DFT results

Si: silicon with 1 As and 2 C added, and 2 Si removed, structure bd4049 by r²SCAN -> relative energy (starting structure = 0) -2.00 eV
HfO2: polar orthorhombic HfO2 with 2 O, 1 Zr and 2 H added, and 1 Hf removed, in charge state +2, structure 4dcd9a by r²SCAN -> relative energy (starting structure = 0) -1.22 eV